First-principles data

crystal	functional	remark	ΔE vs. bulk monoclinic (P21/c) [meV per cation]
bulk tetragonal (P42/nmc) Hf0.5Zr0.5O2	r²SCAN on r²SCAN+rVV10 geometries	not checked against measurements	114.1